First-principles data

Mg5InGa in C2/c by r2SCAN => states at the Fermi level 0.33 per eV per atom